Computed values

crystal  symmetry  method  remark  formation energy from the elements [eV per atom]
monoclinic IrV₂NbO₈  C2/m  SCAN  doubtful: it includes the strain energy of another functional's geometry  -2.35